With rev-vdW-DF2, we obtain for an interstitial H atom beneath the Ru(101̄0) surface (1.4 H atoms/nm², most stable site up to 2.15 Å deep) a largest displacement of a host atom of 0.08 Å and a strain energy of the host lattice of 0.15 eV.

With rev-vdW-DF2, we obtain for atomic O on the Cu(111) surface (the most weakly bound atom of an adsorbed layer of 15.8 O atoms/nm² (8 per cell), with the others left on the surface, most stable site) (remark: magnetic, but relaxed without spin; metastable, as a structure with a displaced host atom lies over 1 eV lower) a largest displacement of a host atom (in the cell, from all its O atoms together) of 0.12 Å and a strain energy of the host lattice (in the cell, from all its O atoms together) of 0.17 eV.

Calculations on an interstitial C atom beneath the Rh(111) surface (1.8 C atoms/nm², most stable site up to 2.15 Å deep) with rev-vdW-DF2 yield a largest displacement of a host atom of 0.21 Å and a strain energy of the host lattice of 0.67 eV.

Calculations on subsurface interstitial F under the Ir(111) surface (the most weakly bound atom of an adsorbed layer of 5.2 F atoms/nm² (3 per cell), with the others left on the surface, most stable site 2.15 to 4.3 Å deep) with rev-vdW-DF2 (remark: metastable, as a structure with a displaced host atom lies over 1 eV lower) yield a largest displacement of a host atom (in the cell, from all its F atoms together) of 0.66 Å and a strain energy of the host lattice (in the cell, from all its F atoms together) of 3.31 eV.

With rev-vdW-DF2, we obtain for subsurface interstitial F under the stepped Mo(321) surface (1.8 F atoms/nm², most stable site up to 2.15 Å deep) (remark: a host atom moved far off its site) a largest displacement of a host atom of 1.26 Å and a strain energy of the host lattice of 2.54 eV.

With rev-vdW-DF2, we obtain for H adsorbed on Pt(111) (2.1 H atoms/nm², most stable site) a largest displacement of a host atom of 0.12 Å and a strain energy of the host lattice of 0.04 eV.